## non-crystalline InGaZnO4, Zn atom (bonded to 4 O; 3.81 Å from the defect) at an O vacancy (charge 0; the missing O was bonded to 1 In, 1 Ga and 1 Zn; nearest metals In at 1.6 Å, Ga at 1.7 Å, Zn at 2.2 Å, Zn at 3.0 Å and Ga at 3.6 Å)
r²SCAN results
remark: not checked against measurements; a learned potential made the glass; with the core hole its sign may differ
initial-state Zn 1s binding-energy shift (relative to its element's mean in the defect-free film): 0.10 eV
initial-state Zn 1s binding-energy shift (relative to the same atom without the defect): 0.08 eV

## hydroxylated (101) face of α-cristobalite SiO2 with 4.9 OH nm⁻² present as single silanols, band of the rock of CH2 bonded to C and Si (the lower in wavenumber of 2 such; one mode per cell) at the reacting site after the step O-H* + Si(nPr)(OMe)3 → O-Si(nPr)(OMe)2* + MeOH, cell area 1.6 nm²
GGA-PBEsol results
remark: not checked against measurements; the product may have lower forms
infrared intensity (per cell, field normal to the surface): 0.5 km/mol

## Ru (0001), bare, reaction Hf(NMe2)4 → C8H23HfN4* + H* (by C-H scission; Hf(NMe2)4 = tetrakis(dimethylamido)hafnium) at a full inhibitor layer of chlorotrimethylsilane (bound by SiMe3Cl → SiC3H8Cl* + ½ H2; 1.9 per nm²), 1.57 nm² periodic slab, gas held at 10 Pa
transition-state theory on rev-vdW-DF2//r2SCAN+rVV10 results
remark: not checked against measurements; an unconfirmed saddle; assumes that the H is carried off; other bonds change too; the inhibitors move aside, over an unknown barrier; with estimated vibrations
log10 of the net rate per site in s⁻¹, ignoring competing reactions (150 °C): 4.1
log10 of the net rate per site in s⁻¹, ignoring competing reactions (250 °C): 4.1
log10 of the net rate per site in s⁻¹, ignoring competing reactions (350 °C): 4.0

## bare Si(100), with buckled dimers (p(2×2)), N atom (bonded to 2 C and Si, and to Si of the surface; one of 2 alike) of intact adsorbed SiH(NMe2)3, coverage 0.85 per nm²
r2SCAN ΔSCF on r2SCAN+rVV10 geometries results
remark: not checked against measurements; at best metastable, as a reacted form is lower
core-level N 1s binding-energy shift (relative to N bonded to 2 C and Si in gaseous SiH(NMe2)3): 2.18 eV
initial-state part of the N 1s shift (relative to N bonded to 2 C and Si in gaseous SiH(NMe2)3): 4.38 eV
final-state (screening) part of the N 1s shift (relative to N bonded to 2 C and Si in gaseous SiH(NMe2)3): -2.20 eV

## EtSH adsorbed on amorphous Al2O3 with 7.2 OH per nm², intact molecule, surface coverage 0.90 nm^-2
RPA+rSE@PBEsol//r2SCAN+rVV10 results
remark: not checked against measurements; one small patch, and a learned potential made the glass; the surface is metastable, as it has a lower form
adsorption energy (negative if bound): -0.81 eV

## M-phase (P21/c) HfO2 (001) film with 6 layers of metal ions and vacuum on both sides, uncapped, biaxial strain: +1.5%
HSE06 on r2SCAN+rVV10 geometries results
remark: this method missed its lab check; the k-mesh can miss a band edge
ionisation energy (from the bulk band edge, mean of both faces): 8.38 eV